[SCAN] NiAs-type magnesium telluride: net moment = 0.00 μB per atom
[r2SCAN+D4] trigonal SiS2 (silicon disulfide) (space group No. 165): net moment = 0.00 μB per atom
[r²SCAN] orthorhombic La2OsPtAl2 (space group No. 26): net moment = 0.00 μB per atom
[r²SCAN] trigonal FeCoPd10 (space group No. 156): net moment = 0.77 μB per atom
[r2SCAN+rVV10] orthorhombic Cu2SiSe2S (space group No. 36): net moment = 0.00 μB per atom
[r²SCAN] orthorhombic Mg10Cu9Si2 (space group No. 42): net moment = 0.00 μB per atom
[r²SCAN] Mn7As8 (space group Fm-3m): net moment = 1.69 μB per atom
[r²SCAN] NiPt2Te2 (space group R-3m): net moment = 0.00 μB per atom